{"compound": "amorphous InGaZnO4", "system": "O atom (bonded to 1 In and 2 Ga; 2.76 Å from the defect) at interstitial H (charge -1; as H on metal; nearest metals Zn at 1.7 Å, Ga at 1.9 Å, In at 3.0 Å, In at 3.3 Å and Zn at 3.4 Å)", "method": "LAK on r2SCAN geometries", "remark": "such values missed their lab check; a learned potential made the glass; usually not the lowest form at this charge", "nuclear quadrupole coupling constant C_Q of ¹⁷O [MHz]": 5.49}
{"compound": "amorphous In-Ga-Zn oxide (In:Ga:Zn = 1:3:2)", "system": "O atom (bonded to 2 Ga and 1 Zn; 3.75 Å from the defect) at interstitial H (charge -1; as a hydroxyl; nearest metals Zn at 2.6 Å, In at 2.6 Å, In at 2.7 Å, Ga at 3.0 Å and Ga at 3.1 Å)", "method": "r²SCAN", "remark": "such values missed their lab check; a learned potential made the glass; metals trap two of the electrons, and in HSE06 such forms are almost never as stable as charge +1", "nuclear quadrupole coupling constant C_Q of ¹⁷O [MHz]": -3.35, "quadrupolar asymmetry parameter ηQ": 0.79}
{"compound": "amorphous In-Ga-Zn-O (In:Ga:Zn = 1:1:4)", "system": "O atom (bonded to 1 In, 1 Ga and 2 Zn; 2.66 Å from the defect) at interstitial H (charge -1; as H on metal; nearest metals Zn at 1.7 Å, In at 2.0 Å, Zn at 2.4 Å, Zn at 3.1 Å and Ga at 3.3 Å)", "method": "LAK on r2SCAN geometries", "remark": "such values missed their lab check; a learned potential made the glass; usually not the lowest form at this charge", "nuclear quadrupole coupling constant C_Q of ¹⁷O [MHz]": -3.65}
{"compound": "a-Ga-Zn-O (cation ratio Ga:Zn = 1:2)", "system": "O atom (bonded to 4 Zn; 3.62 Å from the defect) at interstitial H (charge -1; as H on metal; nearest metals Zn at 1.6 Å, Zn at 1.7 Å, Zn at 2.9 Å, Ga at 3.0 Å and Zn at 3.2 Å)", "method": "LAK on r2SCAN geometries", "remark": "such values missed their lab check; a learned potential made the glass; usually not the lowest form at this charge", "nuclear quadrupole coupling constant C_Q of ¹⁷O [MHz]": 1.30}
{"compound": "amorphous In-Ga-Zn-O (In:Ga:Zn = 5:1:6)", "system": "O atom (bonded to 2 In and 2 Zn; 3.65 Å from the defect) at interstitial H (charge +1; as a hydroxyl; nearest metals Zn at 2.5 Å, In at 2.6 Å, In at 2.7 Å, In at 3.1 Å and Ga at 3.2 Å)", "method": "HSE06 on r2SCAN geometries", "remark": "such values missed their lab check; a learned potential made the glass", "nuclear quadrupole coupling constant C_Q of ¹⁷O [MHz]": -3.34}
{"compound": "amorphous In-Ga-Zn oxide (In:Ga:Zn = 2:2:1)", "system": "O atom (bonded to 1 In, 2 Ga and 1 Zn at 1.87 to 2.24 Å), defect-free, quenched sample 3", "method": "LAK on r2SCAN geometries", "remark": "such values missed their lab check; a learned potential made the glass", "nuclear quadrupole coupling constant C_Q of ¹⁷O [MHz]": 3.28}
{"compound": "amorphous In-Ga-Zn-O (In:Ga:Zn = 2:1:3)", "system": "O atom (bonded to 2 In and 2 Zn; 3.01 Å from the defect) at an O vacancy (charge +2; the missing O was bonded to 1 In, 1 Ga and 2 Zn; nearest metals Zn at 2.1 Å, Zn at 2.2 Å, In at 2.4 Å, Ga at 2.5 Å and In at 3.0 Å)", "method": "HSE06 on r2SCAN geometries", "remark": "such values missed their lab check; a learned potential made the glass", "nuclear quadrupole coupling constant C_Q of ¹⁷O [MHz]": 2.98}
{"compound": "amorphous In-Ga-Zn-O (In:Ga:Zn = 4:2:3)", "system": "O atom (bonded to 1 In, 1 Ga and 2 Zn; to 1 In, 1 Ga and 1 Zn without the defect; 1.45 Å from the defect) at interstitial H (charge -1; as a hydroxyl; nearest metals Ga at 2.2 Å, Zn at 2.2 Å, Ga at 2.5 Å, Zn at 2.6 Å and In at 3.1 Å)", "method": "HSE06 on r2SCAN geometries", "remark": "such values missed their lab check; a learned potential made the glass; metals trap two of the electrons, and in HSE06 such forms are almost never as stable as charge +1; includes a lasting rearrangement of the glass", "nuclear quadrupole coupling constant C_Q of ¹⁷O [MHz]": -2.80}
{"compound": "a-In-Zn-O (cation ratio In:Zn = 1:5)", "system": "O atom (bonded to 2 In and 2 Zn at 2.01 to 2.27 Å), quenched structure 1, no defects", "method": "r2SCAN with semicore states", "remark": "such values missed their lab check; a learned potential made the glass", "nuclear quadrupole coupling constant C_Q of ¹⁷O [MHz]": -2.80}
{"compound": "amorphous In-Ga-Zn-O (In:Ga:Zn = 2:1:1)", "system": "O atom (bonded to 1 In, 2 Ga and 1 Zn; 2.78 Å from the defect) at an O vacancy (charge 0; the missing O was bonded to 2 Ga and 1 Zn; nearest metals Zn at 1.5 Å, Ga at 1.6 Å, Ga at 2.3 Å, Ga at 2.5 Å and Ga at 3.4 Å)", "method": "LAK on r2SCAN geometries", "remark": "such values missed their lab check; a learned potential made the glass", "nuclear quadrupole coupling constant C_Q of ¹⁷O [MHz]": -3.15}
{"compound": "amorphous In-Ga-Zn-O (In:Ga:Zn = 1:2:1)", "system": "O atom (bonded to 1 In and 2 Ga; 2.90 Å from the defect) at interstitial H (charge +1; as a hydroxyl; nearest metals Ga at 2.3 Å, Zn at 2.4 Å, Ga at 2.5 Å, Zn at 2.7 Å and Ga at 2.9 Å)", "method": "LAK on r2SCAN geometries", "remark": "such values missed their lab check; a learned potential made the glass", "nuclear quadrupole coupling constant C_Q of ¹⁷O [MHz]": 4.19}
{"compound": "amorphous In-Ga-Zn-O (In:Ga:Zn = 1:1:2)", "system": "O atom (bonded to 1 In and 2 Ga; 3.29 Å from the defect) at interstitial H (charge +1; as a hydroxyl; nearest metals In at 2.5 Å, Zn at 2.5 Å, Zn at 2.5 Å, Ga at 2.9 Å and In at 3.2 Å)", "method": "r²SCAN", "remark": "such values missed their lab check; a learned potential made the glass", "nuclear quadrupole coupling constant C_Q of ¹⁷O [MHz]": 5.03, "quadrupolar asymmetry parameter ηQ": 0.54}